DFT results

Bi2 Co1 O9 Sr3 (P3̄m1, #164) was studied in HSE06 hybrid DFT, where its calculated energy band gap equals 0.00 eV.

Ga3 Ni2 Y2 (C2/m, #12) was studied in GAM, where its V/N equals 18.0 Å³/atom.

Within r²SCAN+D3(BJ), Lu1 Se5 (Cmcm, #63) (under 1.5 GPa) is found to have a V/N of 25.4 Å³/atom.

NiAg2Sn4 (C2/m) was studied in r2SCAN meta-GGA, where its mean Ni-site bond distance (CN = 8) equals 2.675 Å.